formula  space group  system  method  result
SrRh₂Si₂ (strontium rhodium silicide)  I4/mmm, no. 139  -  r2SCAN  formation energy per atom -0.98 eV/atom
KLi₂Al₃AsP₃  Imm2, no. 44  -  r²SCAN+rVV10  magnetic moment per atom 0.00 μB/atom
3R-CuRhO₂  -  temperature: 300  r²SCAN+U  κ_L along c at room temperature (r2SCAN+U, phonon BTE) 68.00 W/mK
Ca₂InO(OH)₃  R3m, no. 160  gap: G0W0  the Bethe-Salpeter equation (on r²SCAN's bands, from G0W0's gap), with any spin-orbit correction  optical gap (first bright exciton, SOC-corrected) 2.37 eV
AgGaTe₂ (silver gallium telluride)  I4̄2d, no. 122  -  r²SCAN+rVV10  modulus of rigidity (G) 17 GPa; modulus of elasticity in tension 47 GPa
LuCo₂Si₂ (lutetium cobalt silicide)  I4/mmm, no. 139  -  r2SCAN  modulus of rigidity (G) 111 GPa; modulus of elasticity in tension 272 GPa
Ba₃SnTe (barium tin telluride)  Pnma, no. 62  -  r2SCAN  formation energy per atom -1.19 eV/atom
Sc3TiN3  Cm  -  PBEsol  magnetic moment per atom 0.00 μB/atom